Calculated properties

| Crystal | Space group | System | Method | Remark | Result | experiment |
|---|---|---|---|---|---|---|
| CuRh | P4/nmm | - | DFT-r2SCAN | without LO-TO splitting | ω_max(Γ) 259 cm-1 | - |
| Pb2Ge3C | Cm | pressurized to 6 GPa | DFT-PBEsol | - | D(E) averaged from about 0.2 eV below to about 0.2 eV above EF 0.124 states/eV per atom | - |
| HfVPd2Si4 | P4/mmm | - | N12 | - | cell volume per atom 14 A^3/atom | - |
| Zr2Cu4Se3S3 | Cm | -4.5% biaxial strain parallel to (001) | DFT-PBEsol | without LO-TO splitting | ω_max(Γ) 354 cm-1 | - |
| Mo8CuAg | P-1 | - | vdW-DF2 | doubtful: it includes the strain energy of another functional's geometry | formation enthalpy 0.4 eV atom⁻¹ | - |
| P2Te5 | C2/m | - | r²SCAN+SOC | - | D(E) averaged from about 0.2 eV below to about 0.2 eV above EF 0.092 states/eV per atom | - |
| C2Ge7Si3 | P3m1 | - | DFT-PBEsol | - | θD from the mean sound velocity 406.0 K | - |
| AuCu3Ba8 | C2/m | - | HSEsol+SOC | - | D(E) averaged from about 0.4 eV below to about 0.4 eV above EF 0.822 states/eV per atom | - |
| ordered YP0.5Sb0.5 | P4/mmm | - | DFT-PBEsol | - | frequency of the lowest Γ-point optical mode (negative values denote imaginary frequencies) 77.78 cm-1 | - |
| Mg3CdTeSSe2 | Amm2 | - | SevenNet-0 (machine-learned potential) | - | frequency of the lowest Γ-point optical mode (negative values denote imaginary frequencies) 42.23 cm-1 | - |
| magnesium sesquicarbide (Mg2C3) | C2/m | - | DD-RSH-CAM | - | theoretical lowest direct band-gap energy E_dir 3.506 eV | - |
| NbVMo4 | Cmmm | - | PBEsol+DMFT | - | theoretical energy gap 0.0 eV | - |
| AgGdO2 | R-3m | - | DFT-PBEsol | - | frequency of the lowest Γ-point optical mode (negative values denote imaginary frequencies) 81.12 cm-1 | - |
| Ir2HfB2 | I4/mmm | keeping the HfCo2B2 lattice | BEEF-vdW | - | theoretical energy gap 0.0 eV | - |
| Co2SbAsSe2 | P21 | - | DFT-r2SCAN | - | cell volume per atom 17 A^3/atom | - |
| vanadium monoxide (VO) | R-3m | - | vdW-DF2 | - | D(E) averaged from about 0.2 eV below to about 0.2 eV above EF 0.827 states/eV per atom; mean carrier speed at the Fermi energy 3.980 10⁵ m/s | - |
| magnesium acetylide (MgC2) | P42/mnm | - | DFT (LDA) | - | cell volume per atom 12 A^3/atom | - |
| ordered In0.2Ga0.8N | R3m | - | DFT-PBEsol | - | mh* (harmonic average over directions) 0.388 m_e; isotropic shear modulus μ (Hill approximation) 88.20 GPa; polycrystalline Young's modulus (Hill) 226.1 GPa; C11 312.1 GPa; C12 107.6 GPa | - |
| Pt2AgAu | P2/m | - | SevenNet-0 (machine-learned potential) | - | frequency of the lowest Γ-point optical mode (negative values denote imaginary frequencies) 46.39 cm-1 | - |
| NbTi3Si8 | Cm | - | MACE-MPA-0 (machine-learned potential) | - | bulk elastic modulus 153 GPa | - |
| Zn2CuMo | P4/mmm | - | DFT (LDA) | - | theoretical energy gap 0.0 eV | - |
| NiIrW2 | Pmm2 | -3% [100] uniaxial strain | DFT-r2SCAN | without LO-TO splitting | ω_max(Γ) 229 cm-1 | - |
| barium thioaluminate (BaAl2S4) | I422 | - | DFT-PBEsol | - | theoretical energy gap 3.8 eV | BaAl2S4 (cubic, Pa-3): band gap = 4.1 eV |
| InTi2 | Cmcm | - | PET-OMat-S (machine-learned potential) | - | cell volume per atom 19 A^3/atom | - |
| LaCo3Pd2 | Cmmm | -3% uniaxial strain along [010] | DFT-r2SCAN | - | unit-cell parameter a 5.582 Å; cell parameter along the b axis 8.489 Å; unit-cell parameter c 4.104 Å; crystal density 9.026 g/cm^3; ⟨dNN⟩ 2.521 Å; minimum first-shell distance around Co 2.331 Å | - |
| Sr3Ba3S2Se4 | C2 | - | DFT-r2SCAN | - | cell volume per atom 33 A^3/atom | - |
| Ru2CaGeP | Fmm2 | - | DFT (LDA) | - | D(E) averaged from about 0.4 eV below to about 0.4 eV above EF 0.458 states/eV per atom | - |
| CaK2Br4 | C2/m | - | SevenNet-l3i5+D3(BJ) (machine-learned potential) | - | isotropic shear modulus μ (Hill approximation) 9.00 GPa; polycrystalline Young's modulus (Hill) 23.26 GPa; Poisson's ratio from the Hill-averaged bulk and shear moduli 0.293; speed of sound (longitudinal, polycrystalline) 3.100 km s⁻¹; polycrystalline shear wave velocity 1.678 km s⁻¹; θD from the mean sound velocity 174.7 K | - |
| CuYP2 | I-4m2 | - | PET-OMat-S (machine-learned potential) | - | bulk elastic modulus 98 GPa | - |
| Al2MgGeN4 | Pm | - | mBEEF | - | theoretical energy gap 2.9 eV | - |
| In7Sn2 | P-31m | +0.8% biaxial strain in the (11-20) plane | OFR2 | doubtful | D(E) averaged from about 0.2 eV below to about 0.2 eV above EF 0.449 states/eV per atom | - |
| zincblende Si0.5Ge0.5 | F-43m | +2.25% [110] uniaxial strain | DFT-r2SCAN | - | cell volume per atom 22 A^3/atom | - |